Compound & Case & Functional & Remark & G(TS1) − G(separated reactants) for Si–O formation at 25 °C [kJ mol⁻¹] \\
\hline
reaction of SiF₃–NHCH₃ (model compound for SiCN) with HF and the H₃O⁺ ion that cleaves the Si–N linkage in water & associative mechanism, 3 additional explicit waters, preformed etchant complex at 1 mol/L & PBE0-D3(BJ)/SMD//B3LYP-D4 & this method missed its lab check; no saddle was found, so a constrained structure stands in for it; in ωB97M-V/SMD it lies below a neighboring minimum, so is no barrier from that side & 34.6 \\
cleavage of the Si–H bond in the SiH₂(GeH₃)–H cluster model of SiGe by NH₂O⁻ in aqueous solution & 3 extra explicit H2O, [etchant] = 1 M, associative pathway & ωB97M-V/SMD//B3LYP-D4 & this method missed its lab check; the vibrations don't confirm a saddle & 29.8 \\